Simulation summary

1. Ga5Al3N6P2 (space group Cm, monoclinic), magnesium-on-aluminum substitution (Mg_{Al}) (site 3 of 3), 1 out of 6: BEEF-vdW D(E) averaged from about 0.4 eV below to about 0.4 eV above EF 0.059 states/eV per atom
2. Zr2Ti2NbN5 (space group R-3m, rhombohedral): DFT (PBEsol) D(E) averaged from about 0.4 eV below to about 0.4 eV above EF 0.397 states/eV per atom
3. B2 PdAl (space group Pm-3m, cubic): r2SCAN meta-GGA D(E) averaged from about 0.4 eV below to about 0.4 eV above EF 0.302 states/eV per atom
4. Ti2Co6B (space group Fm-3m, cubic), ruthenium-on-cobalt substitution (Ru_{Co}), 1 out of 24: r2SCAN meta-GGA (remark: doubtful) D(E) averaged from about 0.4 eV below to about 0.4 eV above EF 0.414 states/eV per atom, spin polarization near EF -59.14 %, net spin magnetic moment per cell 12.35 μ_B, maximum local spin moment 0.967 μ_B